Al3Sc (Pm-3m), L12 structure, under a constant hydrostatic pressure of 4 GPa, in shear on (111) along [11-2], other stresses relaxed, stress and strain counted from the hydrostatic state | r2SCAN meta-GGA | interatomic distance of the most elongated Al-Sc neighbor pair at 17.5% applied shear strain: 3.145 Å | interatomic distance of the most elongated Al-Sc neighbor pair at 19.8% applied shear strain: 3.188 Å | interatomic distance of the most elongated Al-Sc neighbor pair at 21% applied shear strain: 3.211 Å | interatomic distance of the most elongated Al-Sc neighbor pair at 22.8% applied shear strain: 3.243 Å | interatomic distance of the most elongated Al-Sc neighbor pair at 24.5% applied shear strain: 3.272 Å